First-principles data

Q: What does LDA on r²SCAN+rVV10 geometries give for a free-standing (011) slab of polar orthorhombic (Pca21) HfO2 with 8 cation layers (polar c axis, 1×2 supercell, 1 OH⁻ adsorbed on the positive surface and as many H⁺ on the negative surface per 74 Å² cell) (remark: not checked against measurements; sensitive to the arrangement of H)?
A: The vacuum level at the polarization's positive face minus that at its negative face is -0.36 eV.

Task: estimate the PBEsol on r²SCAN+rVV10 geometries result for a free-standing (011) film of 8 cation layers cut from polar orthorhombic (Pca21) ZrO2 (polar axis c, with 3 × (O replaced by NH) on each face per 38 Å² cell) (remark: not checked against measurements; sensitive to the arrangement of H).
Answer: vacuum level at the polarization's positive face minus that at its negative face -0.39 eV